First-principles data

When a neutral Co vacancy in NbCo<sub>2</sub> in No. 227 (24-atom supercell, Co-rich conditions) is calculated with PET-OMat-S (machine-learned potential), the E<sub>form</sub> is 1.83 eV.